Simulation summary

Q: What does DFT (r2SCAN) give for trigonal Sr3NbFe2O9 [P-3m1] (remark: doubtful)?
A: The formation energy is -2.7 eV per atom.